Simulation summary

When MgZn [Pmma] is calculated with BLYP, the frequency of the lowest Γ-point optical mode (negative values denote imaginary frequencies) is 101.0 cm⁻¹.
When Sc7InN8 (scandium indium nitride) [No. 65] is calculated with PET-MAD-S 1.6 (machine-learned potential), the frequency of the lowest Γ-point optical mode (negative values denote imaginary frequencies) is 131.8 cm⁻¹.
When wurtzite indium monoarsenide is calculated with PBE, the frequency of the lowest Γ-point optical mode (negative values denote imaginary frequencies) is 39.25 cm⁻¹.
When Li2NbBiO6 (lithium niobium bismuth oxide) [No. 148] (biaxial ε∥ = -3%, (11-20) plane) is calculated with PBEsol, the frequency of the lowest Γ-point optical mode (negative values denote imaginary frequencies) is 77.05 cm⁻¹.
When W3SnC (tungsten tin carbide) [No. 221] is calculated with PBEsol, the frequency of the lowest Γ-point optical mode (negative values denote imaginary frequencies) is -63.22 cm⁻¹.
We ran PBE on LaGd3O6 (lanthanum gadolinium oxide) [No. 6] and found that its frequency of the lowest Γ-point optical mode (negative values denote imaginary frequencies) is 73.47 cm⁻¹.
We ran GFN1-xTB (tight binding) on SnSi4Ge5 [I-4m2] and found that its frequency of the lowest Γ-point optical mode (negative values denote imaginary frequencies) is 39.31 cm⁻¹.
We ran SevenNet-l3i5 (machine-learned potential) on zirconium titanate (ZrTiO4) [No. 119] (uniaxial strain ∥ [110]: -0.5%) and found that its frequency of the lowest Γ-point optical mode (negative values denote imaginary frequencies) is -160.0 cm⁻¹.
When NaLuS2 [R-3m] (+4.5% uniaxial strain along [1-100]) is calculated with PBEsol, the frequency of the lowest Γ-point optical mode (negative values denote imaginary frequencies) is 111.3 cm⁻¹.
When InGaPSb [No. 25] ((100) in-plane biaxial strain of +2.4%, no out-of-plane cell relaxation) is calculated with PBE, the frequency of the lowest Γ-point optical mode (negative values denote imaginary frequencies) is 59.53 cm⁻¹.
We ran PET-MAD-S 1.6+D3(BJ) (machine-learned potential) on a 2D sheet of zirconium(IV) selenide (ZrSe2) (+3% in-plane uniaxial strain perpendicular to the shortest lattice vector) and found that its frequency of the lowest Γ-point optical mode (negative values denote imaginary frequencies) is 110.0 cm⁻¹.
We ran WC on cubic gallium monoarsenide (uniaxial strain ∥ [001]: -2%) and found that its frequency of the lowest Γ-point optical mode (negative values denote imaginary frequencies) is 267.4 cm⁻¹.
When ZrSiO4 [F-43m] (-0.5% biaxial strain in the (110) plane) is calculated with rigid-ion Morse (force field), the frequency of the lowest Γ-point optical mode (negative values denote imaginary frequencies) is 57.72 cm⁻¹.
We ran LDA on rock-salt titanium(III) nitride [No. 225] (biaxial ε∥ = -4.5%, (001) plane) and found that its frequency of the lowest Γ-point optical mode (negative values denote imaginary frequencies) is 477.1 cm⁻¹.
When a sheet of Mo2Te3S is calculated with SevenNet-0 (machine-learned potential), the frequency of the lowest Γ-point optical mode (negative values denote imaginary frequencies) is 51.15 cm⁻¹.
When GeSi7 [No. 25] (+3% [100]/[010] shear strain) is calculated with Tersoff (force field), the frequency of the lowest Γ-point optical mode (negative values denote imaginary frequencies) is 136.5 cm⁻¹.